Simulation summary

Pm-3m BaMoO3(111) on P63/mmc MoSe2(0001) | r2SCAN+rVV10 | minimum atom–atom distance between film and substrate 2.55 angstrom | dipole-induced potential shift at the interface -0.372 eV
Sc3CuSi2 [No. 62] | r2SCAN meta-GGA | net magnetization 0.00 μ_B/atom
trigonal Si3N4(10-10) with a cubic ZnS(110) overlayer | r2SCAN+rVV10 with HSE06 band edges | barrier height for holes going from ZnS to Si3N4 0.572 eV | barrier height for electrons going from Si3N4 to ZnS -2.17 eV
Fd-3m Ge(110) on Pm-3m SrTiO3(100), fit 3 | r2SCAN+rVV10 with HSE06 band edges | barrier height for holes going from Ge to SrTiO3 2.83 eV | barrier height for electrons going from SrTiO3 to Ge 0.167 eV
β-Al0.25In0.25Ga1.5O3–β-Ga2O3 heterointerface, coherently strained to (−201)-oriented β-Al0.25Ga1.75O3 | a dielectric-dependent hybrid with spin–orbit coupling (remark: this method failed a lab check: barrier for holes) | barrier height for holes going from β-Al0.25In0.25Ga1.5O3 to β-Ga2O3 0.125 eV
cubic SrTiO3(100) with a cubic ZnTe(100) overlayer | r2SCAN+rVV10 with HSE06 band edges | barrier height for holes going from ZnTe to SrTiO3 2.06 eV | barrier height for electrons going from SrTiO3 to ZnTe 0.763 eV
Im-3m Ta(110) on R3c LiTaO3(11-20) | r2SCAN+rVV10 with HSE06 band edges (remark: this method failed a lab check: a barrier's change between two metals on one substrate) | barrier height ΦBn 0.885 eV | barrier height ΦBp 4.36 eV
AlCa/amorphous Al2O3 interface | r2SCAN meta-GGA (remark: a learned potential made the glass) | metal work function after separation from the dielectric 2.70 eV | unrelaxed work of adhesion 2.18 J/m^2
MoTi/amorphous ZrO2 interface | r2SCAN meta-GGA (remark: a learned potential made the glass; this method failed a lab check: effective work function on HfO₂) | metal gate effective work function 3.84 eV
monoclinic Y2SiO5(20-1) with an orthorhombic Sc2Se3(001) overlayer | r2SCAN+rVV10 with HSE06 band edges | barrier height for holes going from Sc2Se3 to Y2SiO5 3.12 eV | barrier height for electrons going from Y2SiO5 to Sc2Se3 -2.19 eV
SnSe(100) (Pnma) grown on cubic Mg2Si(110) | r2SCAN+rVV10 | separation work 0.854 J/m^2 | minimum atom–atom distance between film and substrate 2.67 angstrom | dipole-induced potential shift at the interface -0.157 eV
palmierite-type Ba3V2O8(0001) with a hexagonal InGaO3(0001) overlayer | r2SCAN+rVV10 with HSE06 band edges | barrier height for holes going from InGaO3 to Ba3V2O8 -2.95 eV | barrier height for electrons going from Ba3V2O8 to InGaO3 -4.99 eV